First-principles data

monoclinic ZnSbO2Br (No. 11) by r2SCAN with spin–orbit coupling => valence-band spin-splitting energy 0.00 meV, valence-band linear Rashba/Dresselhaus spin-splitting coefficient 0.00 eV Å, conduction-band spin splitting Δc 0.00 meV, spin-splitting coefficient α for conduction electrons 0.00 eV Å